We ran DFT-r2SCAN on Ge1 N8 Sn3 Zn4 in P1 and found that its formation energy is -0.1 eV/atom.
We ran r²SCAN+D3(BJ) on Hf2SnSe6 in P-3m1 and found that its computed smallest direct gap is 1.393 eV.